| formula | symmetry | method | result |
|---|---|---|---|
| hexagonal perovskite barium nickelate | - | r2SCAN+U | mean Bader basin volume (Ba) 22.6 Å³; mean Bader basin volume (Ni) 6.5 Å³; mean Bader basin volume (O) 12.3 Å³ |
| Sr$_2$H$_3$F | Pmc2$_1$ | r2SCAN with spin–orbit coupling | valence spin splitting 0.00 meV; conduction spin splitting 0.00 meV |
| Ni$_3$InGa$_2$ | P6/mmm | r2SCAN | bulk modulus 137 GPa |
| CaScRh | P4/nmm | r2SCAN | reflectance (450 nm) 45 %; reflectance (550 nm) 38 %; reflectance (633 nm) 51 %; reflectance (650 nm) 55 % |
| BaCa$_2$Ag$_9$ | R$\bar{3}$m | r2SCAN | mean Bader charge (Ba) 1.26 e; mean Bader charge (Ca) 1.38 e; mean Bader charge (Ag) -0.45 e |
| LiCuNp2O2Se2 | P-4m2 | r2SCAN | electron mass (in the ab plane) 3.2 m_e; electron mass (along c) 3.1 m_e |
| La$_3$Ag$_4$Si$_2$ | C2/m | r2SCAN | elastic constant (C44) 35.4 GPa; elastic constant (C55) 33.2 GPa; elastic constant (C66) 33.6 GPa; elastic constant (C15) -12.4 GPa; elastic constant (C25) -5.3 GPa; elastic constant (C35) -12.7 GPa |
| SrInAs | Pnma | r2SCAN+rVV10 | permittivity at 633 nm (ε1) 18; permittivity at 633 nm (ε2) 10 |
| SrErCuS$_3$ | Cmcm | r2SCAN | distance to the next valence band 0.00 eV |
| BaIr2In9 | P6/mmm | r2SCAN | unscreened plasma energy of free electrons 2.82 eV; least unscreened plasma energy over polarisations 2.54 eV; lowest plasmon 12.14 eV; plasmonic quality −ε1/ε2 at 633 nm 0.22; sunlight absorbed by an opaque piece 40 %; daylight through a 10 nm film 17 % |
| Sc$_4$Pt$_2$In$_5$ | P2/m | r2SCAN | unscreened plasma energy of free electrons 4.15 eV; least unscreened plasma energy over polarisations 2.70 eV; lowest plasmon 12.57 eV; plasmonic quality −ε1/ε2 at 633 nm 0.25; sunlight absorbed by an opaque piece 38 %; daylight through a 10 nm film 28 % |
| SrHfZr$_2$N$_4$ | R3m | r2SCAN | mean Bader charge (Sr) 1.33 e; mean Bader charge (Hf) 2.26 e; mean Bader charge (Zr) 2.07 e; mean Bader charge (N) -1.93 e |
| FrTlCuF$_6$ | Imma | HSE06 | calculated band gap 3.10 eV |
| TaCoGa | P-62m | r2SCAN | mean Bader basin volume (Ta) 14.4 Å³; mean Bader basin volume (Co) 13.8 Å³; mean Bader basin volume (Ga) 13.8 Å³ |
| Fe$_{14}$NiIr | Cmmm | r2SCAN | states at the Fermi level per eV per atom of its element (Fe 3d) 0.43; states at the Fermi level per eV per atom of its element (Ni 3d) 0.19; states at the Fermi level per eV per atom of its element (Ir 5d) 0.26 |
| AlSn$_4$ | P2/c | r2SCAN | permittivity at 633 nm (ε1) -32; permittivity at 633 nm (ε2) 25 |
| CuV2(P2O7)2 | P21/c | r2SCAN+U | mean Bader basin volume (Cu) 13.4 Å³; mean Bader basin volume (V) 7.9 Å³; mean Bader basin volume (P) 2.8 Å³; mean Bader basin volume (O) 15.8 Å³ |
| Th$_3$Bi$_4$ | I$\bar{4}$3d | r2SCAN+rVV10 | gap slope with pressure -16.6 meV/GPa; calculated gap slope with log volume 1.28 eV; calculated least direct gap slope with log volume 0.22 eV; hydrostatic bulk modulus 76.9 GPa |
| AuIrF$_6$ | P$\bar{1}$ | r2SCAN+rVV10 shifted to the HSE06 gap | refractive index at long wavelengths 2.34; electronic permittivity 5.49; refractive index at 589 nm 2.72; birefringence at long wavelengths 0.640; birefringence at 589 nm 2.410; onset of direct absorption at 1 per μm 1.80 eV |
| C12H16O2 | P-1 | r2SCAN+rVV10 shifted to the HSE06 gap | refractive index at 589 nm (at 5° from a) 1.60; refractive index at 589 nm (at 22° from c) 1.65; refractive index at 589 nm (at 39° from b) 1.71 |
| Cs$_5$InPb$_8$ | R$\bar{3}$m | r2SCAN | energy above hull 0.0 meV/atom; cohesive energy 2.37 eV/atom; density 6.44 g/cm³; formation energy with spin-orbit coupling -0.380 eV/atom |
| AgSe$_2$Br$_6$ | P$\bar{1}$ | HSE06 | calculated least direct gap 0.89 eV |
| Sr3Au2Zn2Sb4 | P-3m1 | HSE06 | calculated band gap 0.00 eV |
| ScSnF$_7$ | P2$_1$/c | r2SCAN | electron effective mass 1.30 m_e |